Ba1 Ga2 N4 Zn2 (No. 84), temperature: 300 by Boltzmann equation in the hybrid HSE06 → orientationally averaged κph at room temperature from the BTE with HSE06 force constants 6.57 W/(m·K), lowest principal lattice thermal conductivity κ_lat at room temperature with the HSE06 hybrid functional 4.87 W/(m·K), κ_lat anisotropy (most conductive over least conductive direction) at room temperature in HSE06 2, mean phonon Γ/ω (HSE06, 300 K) 1.3 %, off-diagonal share of the lattice thermal conductivity at room temperature in an HSE06 BTE calculation 4.00 %
H-phase Ti2AlC by DFT-r2SCAN → theoretical density 4.04 g/cm3, ΔE vs. competing phases -13 meV per atom, crystal binding energy relative to isolated atoms 5.93 eV atom⁻¹, total DOS at the Fermi energy 0.31 per eV per atom [experiment: density 4.1 g/cm³ (211 MAX phase)]
S3 Si2 Te1 (No. 5) by r2SCAN+rVV10 → B0 29 GPa
Mo1 Nb1 O4 (No. 13) by r2SCAN+U → calculated smallest direct gap 2.15 eV, calculated band-gap energy (incl. SOC) 1.91 eV
C1 Si1 (No. 184) by DFT-r2SCAN → largest squared coupling factor of the longitudinal thickness mode 0.4 %, piezoelectric charge coefficient d33 along the direction of its maximum 1.0 pC/N, largest e33 over all crystal orientations 0.41 C m⁻², maximum e31,f 0.23 C m⁻², piezoelectric voltage coefficient g33 along the direction of its maximum 11.9 mV m/N, (e31,f²/ε)_max 0.6 GPa
Cu1 N1 O1 Ti1 (No. 160), temperature: 300 by Boltzmann equation in PET-MAD, on a structure that the potential relaxed and DFT didn't → κC/(κP + κC) at room temperature (phonon BTE, ML potential) 2.82 %, fraction of the scattering of heat-carrying phonons arising from four-phonon (4ph) processes at room temperature in a Boltzmann transport calculation with a machine learning interatomic potential (MLIP) 21.7 %, thermal-conductivity-weighted median phonon mean free path at room temperature from the BTE with a machine-learning interatomic potential 17.0 nm, phonon thermal conductivity along a at room temperature from the BTE with MLIP force constants 6.24 W/(m·K), MLIP-based phonon thermal conductivity in the b direction at room temperature from Boltzmann transport theory 6.24 W/(m·K), lattice thermal conductivity along the c axis at room temperature (BTE, MLIP) 11.03 W/(m·K)
Te4 Zr5 (210) (No. 87) by DFT-r2SCAN → workfunction 3.51 eV
scheelite-type NaReO4, gap: HSE06, wavelength: 470, thickness: 500 by r2SCAN with independent particles and HSE06's gap, at long wavelengths → static refractive index in the independent-particle approximation 1.93, long-wavelength birefringence in the independent-particle approximation 0.008